DFT results

We ran r²SCAN on the (001) surface of HfTi2O [Cmmm] and found that its surface energy γ is 2.53 J/m².
When LaHfTaO$_6$ [P2$_1$/m] is calculated with r²SCAN+rVV10, the net spin moment is 0.00 Bohr magnetons per atom.
We ran PBEsol on Dy$_2$MgS$_4$ [Cmc2$_1$] (remark: 4f moments left out) and found that its net spin moment is 0.00 Bohr magnetons per atom.
When Ta$_3$C$_2$ [R-3m] is calculated with r²SCAN, the K$_0$ is 292 GPa.